Task: estimate the r2SCAN meta-GGA result for tetragonal La4Ni3O10.
Answer: maximum on-site magnetic moment 1.28 μB and absolute value of the spin polarization at EF 27 %